Computed values

| compound | space group | case | functional | remark | result |
|---|---|---|---|---|---|
| Sr2MnO3F | P4/nmm | - | DFT (PBEsol) | not the ground state | density of electronic states g(E) within roughly 0.4 eV on either side of the Fermi level 0.163 states/eV per atom; degree of spin polarisation around EF 91.33 %; polycrystalline shear modulus in the Voigt-Reuss-Hill approximation 48.92 GPa; E_Hill 128.3 GPa; C11 187.2 GPa; C12 79.18 GPa |
| lithium ytterbium copper phosphide (LiYbCu2P2) | P-3m1 | (10-10) face, 13.6 Å slab | r2SCAN meta-GGA | - | mean NN distance 2.392 Å; film thickness measured between the outermost atomic centers 12.61 Å; minimum nearest-neighbour distance 2.188 Å |